mTASK run on Mg3Zn3S5Se in Cm finished: electron effective mass m* = 0.31 m_e
vdW-DF run on Zr3S2Se4 in C2/m, sheet, number of layers: 1 (remark: doubtful) finished: electron effective mass m* = 0.43 m_e
DFT-PBEsol run on Zn3Cd2HgTe6 in Cm finished: electron effective mass m* = 0.05 m_e
DFT (r2SCAN) run on BaSrCuAsO in Pm finished: electron effective mass m* = 0.99 m_e
DFT (LDA) run on Ca2In2S5 in P-3m1, sheet, 2 layers thick finished: electron effective mass m* = 0.17 m_e
GFN1-xTB (tight binding) run on W4S6TeSe in Pm (remark: doubtful: it relaxed to a cell whose proportions differ from the given one's by over 8%) finished: electron effective mass m* = 0.73 m_e
DFT-PBEsol run on Y3In3Se2S4 in P1 (remark: doubtful) finished: electron effective mass m* = 0.39 m_e
DFT (LDA) run on NaSnF2Br in P21/m finished: electron effective mass m* = 0.73 m_e
TASK run on scheelite-type CaMoO4 in I41/a finished: electron effective mass m* = 3.19 m_e
SCAN run on PtS2 in R-3m (remark: doubtful) finished: electron effective mass m* = 0.35 m_e
r2SCAN+D3(BJ)-ATM run on Re2STe3 in P-1 finished: electron effective mass m* = 1.02 m_e
SG4 run on CaPdO3 in Cmcm finished: electron effective mass m* = 0.97 m_e
DFT-PBEsol run on MgAlGaS2Se2 in P1 finished: electron effective mass m* = 0.24 m_e
DFT (LDA) run on Pb6STe2Se3 in C2/m (remark: doubtful) finished: electron effective mass m* = 0.12 m_e
HISS run on Mg2Cd3S2Se3 in Cm finished: electron effective mass m* = 0.19 m_e
r2SCAN+D3(BJ)-ATM run on Ba4SiCl4 in C2/m finished: electron effective mass m* = 0.54 m_e
DFT (r2SCAN) run on Mg3Mn2SnBr18 in P-1 (remark: doubtful) finished: electron effective mass m* = 1.52 m_e
rev-vdW-DF2 run on HfZr4SSe9 in Cm (remark: doubtful: the gap is so narrow that the bands may be inverted) finished: electron effective mass m* = 0.44 m_e
DFT (r2SCAN) run on Mg2Zn8Se2Te3S5 in Pm finished: electron effective mass m* = 0.18 m_e
DFT-PBEsol run on CsRbK4Br6 in C2/m finished: electron effective mass m* = 0.37 m_e
HSE12 run on InAl3P3As in Pm finished: electron effective mass m* = 0.31 m_e
DFT (LDA) run on MgCd3S2Te2 in Cm finished: electron effective mass m* = 0.11 m_e
DFT (r2SCAN) run on SrCuO4 in P-1 (remark: doubtful) finished: electron effective mass m* = 1.42 m_e
MS0 run on BeAg2SnS4 in I-4 finished: electron effective mass m* = 0.21 m_e
DFT (r2SCAN) run on Na2Li2ZrS2O2 in C2/m finished: electron effective mass m* = 1.65 m_e
WC run on Mg2ZnCdTeSe3 in Cm finished: electron effective mass m* = 0.12 m_e
DFT (r2SCAN) run on Mg2AgGaSe4 in I-42m finished: electron effective mass m* = 0.17 m_e
BEEF-vdW run on CdHgZnS3 in P21 finished: electron effective mass m* = 0.11 m_e
DFT (r2SCAN) run on Cs2RuF2I3Br in Fmm2 (remark: doubtful) finished: electron effective mass m* = 6.31 m_e
r2SCAN+D3(BJ) run on Mo2SSe2Te in Cm, sheet, 4 layers thick finished: electron effective mass m* = 0.57 m_e
r2SCAN+rVV10 run on Bi2OS2 in C2/m, sheet, 2 layers thick finished: electron effective mass m* = 1.02 m_e
r2SCAN+D3(BJ) run on HgGaTeI in P3m1, sheet, 3 layers (remark: doubtful) finished: electron effective mass m* = 0.34 m_e